Simulation summary

Sc6AsP2Sb3 (space group C2/m, no. 12), O_i[0], 36-atom host supercell / GGA-PBEsol / density of states within about 0.4 eV of the Fermi level: 0.317 states/eV per atom
CsMg2Zn2As3 (space group P-4m2, no. 115), v_Cs[0], 32-atom host supercell / HSE / computed widest gap near the Fermi level: 1.655 eV / computed gap between filled and empty levels: 0.000 eV